DFT results

formula, symmetry, case, theory, computed band gap [eV]
calcite-type gallium borate, R-3c, -, r2SCAN0, 7.82
Ta4NiB4H, Immm, -, r2SCAN meta-GGA, 0.00
NaCdCl3, R-3, no spin, r2SCAN+rVV10, 4.48
tetragonal RbCs₂I₃, I4/mmm, -, HSE06 hybrid DFT, 4.83
MnHfN2, P3m1, -, r2SCAN meta-GGA, 1.22
α-formamidinium tin iodide, Amm2, -, HSE06 hybrid DFT, 1.06
tetragonal ThBi₂O₄F₂, I4/mmm, -, r2SCAN+rVV10, 3.03
tetragonal Cr₂BaSe₂, I4/mmm, -, HSE06 hybrid DFT, 0.64